First-principles data

otherwise clean Si(001)-2×1 with in-plane strain ε∥ = −1.5%, reaction SiH2* → SiH* + H* (decomposition of an adsorbed fragment; the group's H moves to a surface Si atom that is bonded to its site) bridging neighbouring atoms of two dimers in one row (Si and Si), slab model with a 2.29 nm² lateral cell | rev-vdW-DF2//r²SCAN+rVV10 (remark: r2SCAN+rVV10 missed its lab check on barriers; a spin crossing wasn't calculated; a state with two lone dangling bonds may have a lower, spin-polarized form; its electronic state is in doubt) | backward reaction barrier 0.65 eV